Computed values

BLYP run on Ga₂AlAs₃ (P3m1), neutral Ga monovacancy (site 1 of 2), 24-atom cell, chemical potentials of the pure elements (remark: doubtful) finished: defect formation energy = 2.99 eV